| Formula | Symmetry | System | Functional | Remark | Result |
|---|---|---|---|---|---|
| SOF$_2$⁻ formation by electron attachment to gas-phase SO$_2$F$_2$ with loss of a neutral oxygen atom | - | - | CCSD(T)//ωB97X-D3(BJ) | not checked against measurements | thermochemical threshold at 0 K 3.12 eV |
| AlCl3 adsorbed on bare Ta(110) | - | coverage 0.81 per nm², reacted: split into Al (on Ta) and 3 × Cl (on Ta), 3 Al-Cl bonds opened | rev-vdW-DF2 | - | shortest Al_ads–Ta_surf bond distance 2.65 Å |
| In-substituted wurtzite AlN (8.33% of all cation sites) with substitution limited to every second c-plane cation layer | - | supercell of Al$_{44}$In$_4$N$_{48}$, σ$_{ij}$ = 0 for all components | r²SCAN+rVV10 | - | stiffened longitudinal acoustic velocity along c 10.34 km s⁻¹ |
| Ru | - | crystal structure from r2SCAN | HSE06 | - | mean Fermi velocity v$_F$ 8.84 ×10⁵ m/s |
| aqueous-phase rupture of the Hf–O linkage in Hf(OH)$_3$-OHf(OH)$_3$, a cluster mimicking HfO$_2$, by a pair of HF molecules | - | 3 extra explicit H2O, [preassociated etchant] = 1 M, via initial coordination of the entering group to the metal | PBE0-D3(BJ)/SMD//B3LYP-D4 | this method missed its lab check; the change with temperature is unreliable; the metal has fewer neighbors than in many solids, so may react far more easily than its film; the metal may hold too few waters; ωB97M-V's barriers on metals are below measured ones; forms with a further bridge, which can be much lower, were left out | lg(k/s⁻¹) per bond from Eyring theory at 80 °C and c(preassociated etchant) = 1 mol/L 4.9 |
| gaseous CoMe2 | - | name: dimethylcobalt | r²SCAN-D4//ωB97X-D3(BJ) | not checked against measurements | adiabatic IP 7.40 eV; VEA 1.19 eV; AEA 1.53 eV; vertical photodetachment energy of the anion 1.54 eV |
| pristine W(110) | - | MoCl5 adsorbed on a full inhibitor layer of 1-hexyne (bound by BuCCH → C6H9* + ½ H2; 5.4 per nm²), cell footprint 1.48 nm² | r²SCAN+rVV10 | not checked against measurements; the adsorbed precursor is ionized, so this holds only at about one per cell | molecular ΔE$_{ads}$ (negative for binding) -1.22 eV |
| Langmuir–Hinshelwood step H$_2$* + F* → HF* + H* on Al/Rh-terminated RhAl(110) | - | - | r²SCAN+rVV10//rev-vdW-DF2 | not checked against measurements | reaction energy at infinite separation of the adsorbed species 0.73 eV |
| interstitial H in non-crystalline In-Ga oxide of metal ratio In:Ga = 3:1 | - | N = 180 atoms, sample 6, E$_F$ − E$_{CBM}$ = 0, with respect to ½H$_2$ | HSE06 | a learned potential made the glass; not checked against measurements; includes a lasting rearrangement of the glass | energy of formation at the most favourable site as a hydroxyl group with two neighbouring trapped electrons (charge -1) 0.37 eV |
| rutile TiO2 | P42/mnm | Ag on Ti's site, net spin 0 μB at charge -1 and 1 μB at charge -2, in a metastable form at charge -2 | r2SCAN | the spin is unsure; depends on the cell's size | generalized coordinate change ΔQ, charge states -1/-2 2.08 amu^½ Å; largest shift in atomic position between the relaxed -1 and -2 charge states 0.19 Å |
| indium and niobium co-doped HfO$_2$, monoclinic P21/c polymorph, 6.25% and 6.25% of cation sites respectively | - | zero external stress, random alloy modelled by one Hf$_{28}$In$_2$Nb$_2$O$_{64}$ SQS | HSE06 | not checked against measurements | calculated energy gap (counting any defect levels) 4.7 eV |
| HfCl4 adsorbed on graphite(0001) | - | coverage 0.77 per nm², intact | rev-vdW-DF2//r²SCAN+rVV10 | not checked against measurements | E$_{ad}$ (negative values indicate attraction to the surface) -0.44 eV |
| the aqueous equilibrium [SiO(OH)3]⁻ + C6H6O3 ⇌ [Si(C6H5O3)(OH)4]⁻ | - | ligand, in any protonation state: maltolate | ωB97M-V/SMD//B3LYP-D4 with no outer waters | not checked against measurements, and ωB97M-V/SMD's mean absolute error on binding constants is 8.1 log units | log_10 K (25 °C) -1.9; Δ$_r$G° at 25 °C 10.8 kJ mol⁻¹ |
| Ga-doped polar orthorhombic Hf$_{0.5}$Zr$_{0.5}$O$_2$ (Pca2₁) with Ga on 6.25% of cation sites and charge-compensating vacancies on 1.56% of O sites | - | (001) epitaxial film, 0% biaxial strain, alloy modeled by one Hf$_{15}$Zr$_{15}$Ga$_2$O$_{63}$ SQS | LDA | not checked against measurements | mean static k value at fixed strain 24.7; out-of-plane static relative permittivity of the film, strain-clamped 28.1; orientationally averaged ε$_∞$ 5.27; clamped static relative permittivity along a (long axis) 20.5; ε$_b$ at fixed strain (static) 25.4; κ along the polar axis c (static, fixed strain) 28.1 |
| isolated neutral He–Fe atom pair | - | minimum-energy electronic state among those found | scalar-relativistic r²SCAN | - | HOMO level at 0.05 Å separation -4.49 eV; HOMO level at 0.07 Å separation -4.30 eV; HOMO level at 0.1 Å separation -3.59 eV; HOMO level at 0.125 Å separation -3.11 eV; HOMO level at 0.15 Å separation -2.77 eV; HOMO level at 0.2 Å separation -5.08 eV |
| amorphous SiO2 with 4.1 Si-CH3 per nm² | - | I atom (in HfI3; bonded to Hf; one of 3 alike) of reacted HfI4 (split into HfI3 (on O) and I (on Si)), coverage 0.69 per nm² | r²SCAN ΔSCF on r²SCAN+rVV10 geometries | not checked against measurements; one small patch, and a learned potential made the glass; other products may be lower | I 3d5/2 BE shift (reference: I attached to Hf in HfI$_4$ vapor) -1.25 eV; I 3d5/2 binding-energy shift excluding final-state relaxation, relative to I bound to Hf in gaseous HfI$_4$ -0.74 eV; final-state contribution to the I 3d5/2 core-level shift relative to I bonded to Hf in gas-phase HfI$_4$ -0.51 eV |
| clean Si(100)-p(2×2) with buckled dimers | - | surface Si atom (bonded to 2 Si, and to O of the adsorbate; 0.5 Å below the adsorbate-free surface's top heavy atom) beside reacted N2O (split into N2 (with no bond to the surface) and O (on Si)), at a coverage of 0.85/nm² | r²SCAN+rVV10 | other products may be lower | Si-Si bond distance 2.31 Å; bond length between surface Si and adsorbate O 1.62 Å |
| vapor-phase HfF$_2$(OH)$_2$ splitting into neutral HfF$_2$(OH) and OH fragments | - | - | r²SCAN-D4//ωB97X-D3(BJ) | not checked against measurements | bond dissociation energy at 0 K 5.61 eV |
| low-density amorphous InGaZnO$_4$ (5.53 g/cm³) | - | O atom (bonded to 1 In, 1 Ga and 2 Zn; 3.28 Å from the defect) at interstitial H (charge -1; as a hydroxyl; nearest metals Zn at 2.5 Å, Zn at 2.5 Å, In at 2.6 Å, Ga at 2.7 Å and Ga at 2.9 Å) | LAK on r²SCAN geometries | such values missed their lab check; a learned potential made the glass; metals trap two of the electrons, and in HSE06 such forms are almost never as stable as charge +1 | ¹⁷O quadrupole coupling constant (C_Q) -3.16 MHz |
| cerium-doped wurtzite Zn$_{0.67}$Mg$_{0.33}$O (4.17% of the cation sites) with 4.17% compensating cation vacancies | - | fully relaxed, single Zn$_{28}$Mg$_{16}$Ce$_2$O$_{48}$ SQS, single domain | LDA | not checked against measurements | C11 173 GPa; C12 108 GPa; C13 95 GPa; C33 133 GPa; C44 40 GPa |
| clean and atomically smooth fcc Rh(110) surface | - | minimal surface repeat unit | PBEsol + Boltzmann transport | the same calculation in r2SCAN missed its lab check | diffuse scattering fraction 1 - p (0 for specular scattering) 0.512; excess resistivity × film thickness per surface, thick-film limit, mean over current directions 3.07 μΩ cm nm; (ρ − ρ$_{bulk}$)·d per surface of a thick film, current parallel to [1-10] 2.23 μΩ cm nm; (ρ − ρ$_{bulk}$)·d per surface of a thick film, current parallel to [001] 3.90 μΩ cm nm; degree of diffuse electron scattering 1 - p without relaxation (0 when purely specular) 0.556; fully diffuse value of one surface's contribution to (ρ − ρ$_0$)d in a thick film 6.00 μΩ cm nm |
| tetragonal (P42/nmc) HfO2 with uncompensated vacancies on 3.12% of the O sites | - | clamped to the polar phase's (001) plane at -2% biaxial strain, in its own lowest orientation, Hf32O62 cell | LDA | the same calculation in r2SCAN+rVV10 missed its lab check; functionals disagree widely | mean static k value at fixed strain 57.4; mechanically clamped static dielectric constant in the film's thickness direction, with the fourfold axis in that direction 18.5; lowest principal low-frequency permittivity at constant strain, electronic plus ionic 18.5; intermediate principal static dielectric constant at constant strain 63.0; highest principal component of the static clamped-strain permittivity 90.9 |
| reaction Ta(CH3C(CH2)(CH3)N)(N(CH3)2)3* → Ta(N(CH3)2)3* + CH3C(CH2)(CH3)N* on Al-terminated Al3Ta(110) | - | - | harmonic transition-state theory on r²SCAN+rVV10//rev-vdW-DF2 | the same calculation in rev-vdW-DF2 missed its lab check on barriers | log10 k$_f$(200 °C) in s⁻¹ -11.4; log10 k$_f$(300 °C) in s⁻¹ -7.0; log10 k$_f$(400 °C) in s⁻¹ -4.0; log10 of the reverse rate coefficient in s⁻¹ per surface site at 300 °C, for unit coverages of the reacting species -2.4 |
| bare RuAl (110) substrate | - | surface Al atom (bonded to 6 Ru and 4 Al, and to 2 Co of the adsorbate; 0.1 Å below the adsorbate-free surface's top heavy atom) beside reacted dicobalt hexacarbonyl tert-butylacetylene (split into C10H9Co2O4 (on Al and Ru), 2 × CO (on Ru) and H (on Ru)), at a coverage of 1.00/nm² | RPBE ΔSCF on r²SCAN+rVV10 geometries | its lab check passed, but had no case like this; other products may be lower | Al 2p3/2 relative binding energy (substrate line set to zero) 0.39 eV |